Computed values

At the r2SCAN meta-GGA level, orthorhombic CoSe₂ shows an avg. on-site spring constant k of Co of 145 N/m and an avg. on-site spring constant k of Se of 139 N/m.

At the r²SCAN+rVV10 and r²SCAN level, CaSb₂S₄ (C2, monoclinic) shows an average longitudinal optical (LO) phonon energy of 27 meV.

At the r²SCAN+U level, BiCo₂BP₂O₁₀ (P2₁/m, monoclinic) shows a formation energy of -2.16 eV atom⁻¹.

At the r2SCAN meta-GGA level, Hf₂Pd₂AlSb (I4̄2d, tetragonal) shows a highest infrared-active longitudinal optical mode frequency of 283 cm⁻¹.